Q: What does revPBE give for a (11-20)-oriented surface of NbAlMo in No. 156 (film 9.0 angstroms in thickness) (remark: doubtful: it includes the strain energy of another functional's geometry)?
A: The surface energy is 2.12 J/m2.

Task: estimate the r2SCAN meta-GGA result for a (11-20)-oriented surface of AgCoO2 in No. 166 (film 8.5 angstroms in thickness).
Answer: surface energy 1.67 J/m2